Computed values

## orthorhombic LaYO3 (Imma, #74), under biaxial strain of -2% in the (100) plane
hybrid DFT (HSE06) results
calculated lowest direct bandgap: 5.461 eV
hole effective mass (harmonic mean over directions): 1.179 m_0
elastic strain energy: 11.56 meV per atom
average of the two in-plane principal stresses (tension taken as positive): -5.971 GPa

## orthorhombic W2MoGe2Si4 (Fmm2, #42)
rev-vdW-DF2 results
mean density of states in a window of roughly ±0.2 eV centred on E_F: 0.138 states/eV per atom

## monoclinic CuInBr4 (C2/m, #12), under biaxial strain of -2.4% in the (100) plane
r2SCAN+D3(BJ) results
unit cell dimension a: 12.84 angstrom
lattice parameter b: 3.786 angstrom
unit cell dimension c: 6.478 angstrom
crystallographic density D_x: 5.327 g/cm3
average nearest-neighbor distance ⟨d_NN⟩: 2.638 angstrom
min. Cu–1NN distance: 2.637 angstrom

## monoclinic BaPd2P2 (C2/m, #12), at 3 GPa
DFT (r2SCAN) results
crystallographic density D_x: 7.224 g/cm3
average nearest-neighbor distance ⟨d_NN⟩: 2.636 angstrom
avg. 1NN shell distance (P site): 2.498 angstrom

## tetragonal BaCu2P2 (I4/mmm, #139)
SOGGA results
calculated band gap: 0.00 eV

## monoclinic Y3Cu2Pd2Ga4 (Cm, #8), under biaxial strain of +3% in the (001) plane
SevenNet-0 (machine-learned potential) results
volume per atom: 19.1 A^3/atom

## Cr3Al2B2 (Cmmm), -1% biaxial strain in the (001) plane
DFT (PBEsol) results
remark: not the ground state
mean density of states in a window of roughly ±0.2 eV centred on E_F: 0.670 states/eV per atom
spin polarisation of the electronic states near the Fermi level: -12.37 %
highest spin magnetic moment among all atomic sites: 2.049 μB
elastic strain energy: 2.646 meV per atom
average of the two in-plane principal stresses (tension taken as positive): -4.145 GPa

## tetragonal Ru5CuGa4 (P4/mmm, #123)
PET-OMat-S (machine-learned potential) results
enthalpy of formation: -0.11 eV/atom